DFT results

We ran r2SCAN meta-GGA on Ca8Ge2Sn [C2/m] and found that its principal EFG component V_zz at the Sn site is -11.9 ×10²¹ V/m², its quadrupole asymmetry parameter for tin is 0.99, its principal EFG component V_zz at the Ge site is -1.05 ×10²¹ V/m², its quadrupole asymmetry parameter for germanium is 0.77, its abs(C_Q) for Ge is 4.99 MHz and its Ge NQR frequency ν_NQR (highest line) is 0.789 MHz.
When Al3Pd2Pt [P4/mmm] is calculated with r2SCAN meta-GGA, the principal EFG component V_zz at the Pd site is -0.02 ×10²¹ V/m².
When Fe2InLa [Pmma] is calculated with r2SCAN meta-GGA, the principal EFG component V_zz at the La site is 2.67 ×10²¹ V/m², the quadrupole asymmetry parameter for lanthanum is 0.29, the abs(C_Q) for La is 13.3 MHz, the La NQR frequency ν_NQR (highest line) is 2.83 MHz, the principal EFG component V_zz at the In site is 3.95 ×10²¹ V/m² and the quadrupole asymmetry parameter for indium is 0.86.
We ran r2SCAN meta-GGA on AlCCrTi [P63mc] and found that its principal EFG component V_zz at the C site is 0.18 ×10²¹ V/m² and its quadrupole asymmetry parameter for carbon is 0.89.